Computed values

Si, Re on a lattice site, charge 0, spin 1/2, about D2d symmetry, nucleus: Si with 4 Si at 2.35 to 2.36 Å, 4.52 Å from the atom with the most spin, mean of 4 alike | PBEsol on HSE06 geometries (remark: another electronic state than HSE06's; not a gapped ground state in this method; the isotropic part lacks core polarization) | A_iso(²⁹Si) 0.10 MHz | ²⁹Si dipolar hyperfine coupling T (A∥ = a_iso + 2T) 0.07 MHz
3C-SiC (F-43m), N on C's site next to a vacancy of C, 3C polytype, charge 0, spin 1/2, about Cs symmetry, nucleus: Si with 3 C at 1.87 to 1.92 Å and 1 Si at 2.64 Å, with the most spin, mean of 2 alike | PBEsol on HSE06 geometries (remark: the isotropic part lacks core polarization) | A_iso(²⁹Si) -151 MHz | ²⁹Si dipolar hyperfine coupling T (A∥ = a_iso + 2T) -20.2 MHz
sinoite (Si2N2O), Al-on-Si substitution, charge +1, spin 1, about C1 symmetry, nucleus: Si with 1 O at 1.61 Å and 3 N at 1.70 to 1.76 Å, 1.76 Å from the atom with the most spin | DD-PBE0 on HSE06 geometries (remark: the isotropic part lacks core polarization) | A_iso(²⁹Si) 13.4 MHz | ²⁹Si dipolar hyperfine coupling T (A∥ = a_iso + 2T) -0.25 MHz
zinc-blende SiGe (F-43m), vacancy of Si, an ordered alloy, charge -2, spin 1, about C3v symmetry, nucleus: Si with 4 Ge at 2.40 to 2.41 Å, 2.41 Å from the atom with the most spin, mean of 3 alike | PBEsol on HSE06 geometries (remark: the ground state is unsure; rough, as it's sensitive to the k-mesh; the isotropic part lacks core polarization) | A_iso(²⁹Si) -4.38 MHz | ²⁹Si dipolar hyperfine coupling T (A∥ = a_iso + 2T) -0.91 MHz
quartz (SiO2) (P3221), F interstitial adjacent to an As-on-Si substitution, charge -1, spin 1/2, about C1 symmetry, nucleus: Si with 4 O at 1.60 to 1.63 Å, 3.07 Å from the atom with the most spin | DD-PBE0 on HSE06 geometries (remark: this charge is never the stable one; the isotropic part lacks core polarization) | A_iso(²⁹Si) -5.85 MHz | ²⁹Si dipolar hyperfine coupling T (A∥ = a_iso + 2T) -1.76 MHz
β-Si3N4 (P63/m), C-on-N substitution adjacent to a B-on-Si substitution, charge -1, spin 1/2, on the N site with 3 Si at a mean 1.73 Å, about Cs symmetry, nucleus: Si with 4 N at 1.71 to 1.75 Å, 4.1 Å from the atom with the most spin, mean of 2 alike | DD-PBE0 on HSE06 geometries (remark: the isotropic part lacks core polarization) | A_iso(²⁹Si) -2.56 MHz | ²⁹Si dipolar hyperfine coupling T (A∥ = a_iso + 2T) -0.45 MHz